With r2SCAN shifted to the HSE06 gap, we obtain for O₁₂Sm₆Tc [No. 148] (remark: 4f levels left out) a computed absorption onset relative to the band gap of 0.07 eV, a photon energy at which the direct absorption coefficient reaches 10 μm⁻¹ of 3.13 eV, an α_dir(589 nm) of 0.00 per μm and a limiting efficiency of a 0.5-micrometre-thick solar cell based on the direct absorption spectrum of 13.6 %.
Calculations on MgNd₂O₆Ru [No. 14] with DFT-r2SCAN yield a Nd 5d orbital occupancy per atom of 1.2, a centre of gravity of the occupied Nd 5d states with respect to the top of the valence band of -4.52 eV, a Ru 4d orbital occupancy per atom of 5.9, a centre of gravity of the occupied Ru 4d states with respect to the top of the valence band of -4.03 eV, an O 2p orbital occupancy per atom of 5.0 and a centre of gravity of the occupied O 2p states with respect to the top of the valence band of -4.02 eV.